Task: estimate the r2SCAN result for YMnFeB<sub>2</sub> (I-4m2).
Answer: resistivity times mean free path along worst axis 44.0 ×10⁻¹⁶ Ω m²

Q: What does r2SCAN give for Ca<sub>2</sub>Ni<sub>4</sub>InSb<sub>3</sub> (P-4m2)?
A: The resistivity times mean free path along worst axis is 16.3 ×10⁻¹⁶ Ω m².

Q: What does r2SCAN give for Ca<sub>4</sub>PdIn<sub>3</sub> (P4/mmm)?
A: The resistivity times mean free path along worst axis is 13.5 ×10⁻¹⁶ Ω m².

Q: What does r2SCAN give for TaNb<sub>3</sub>Mo (Cm)?
A: The resistivity times mean free path along worst axis is 7.69 ×10⁻¹⁶ Ω m².

Task: estimate the r2SCAN result for BaCo4B4 (P42/n).
Answer: resistivity times mean free path along worst axis 32.8 ×10⁻¹⁶ Ω m² and spin polarisation of current 93 %

Q: What does r2SCAN give for Nb<sub>5</sub>VRu<sub>4</sub> (P4/mmm)?
A: The resistivity times mean free path along worst axis is 31.9 ×10⁻¹⁶ Ω m².

Task: estimate the r2SCAN result for La<sub>2</sub>Mn<sub>3</sub>RhP<sub>4</sub> (P-4m2).
Answer: resistivity times mean free path along worst axis 82.0 ×10⁻¹⁶ Ω m² and spin polarisation of current 35 %

Task: estimate the r2SCAN result for Ca3U2PuN6 (No. 12).
Answer: resistivity times mean free path along worst axis 92.6 ×10⁻¹⁶ Ω m² and spin polarisation of current 99 %

Task: estimate the r2SCAN result for ordered ScMg<sub>0.8</sub>Zn<sub>0.2</sub> (P4/mmm).
Answer: resistivity times mean free path along worst axis 21.5 ×10⁻¹⁶ Ω m² and spin polarisation of current -8 %

Q: What does r2SCAN give for Ba<sub>4</sub>Pt<sub>2</sub>Au (I-42d)?
A: The resistivity times mean free path along worst axis is 35.3 ×10⁻¹⁶ Ω m².

Q: What does r2SCAN give for La2Rh4Ge3As (P-4m2)?
A: The resistivity times mean free path along worst axis is 43.7 ×10⁻¹⁶ Ω m².

Task: estimate the r2SCAN result for Pd<sub>3</sub>Au<sub>3</sub>InAl<sub>2</sub> (P-62m).
Answer: resistivity times mean free path along worst axis 17.6 ×10⁻¹⁶ Ω m²

Task: estimate the r2SCAN result for MgCoGa3 (Pnma).
Answer: resistivity times mean free path along worst axis 21.0 ×10⁻¹⁶ Ω m²

Task: estimate the r2SCAN result for Ru<sub>5</sub>Ga<sub>6</sub> (Immm).
Answer: resistivity times mean free path along worst axis 15.2 ×10⁻¹⁶ Ω m²

Q: What does r2SCAN give for ZrPt3Zn2 (P-3m1)?
A: The resistivity times mean free path along worst axis is 28.2 ×10⁻¹⁶ Ω m².

Q: What does r²SCAN+rVV10 give for Y<sub>8</sub>As<sub>4</sub>Se<sub>3</sub> (C2/m)?
A: The resistivity times mean free path along worst axis is 29.7 ×10⁻¹⁶ Ω m².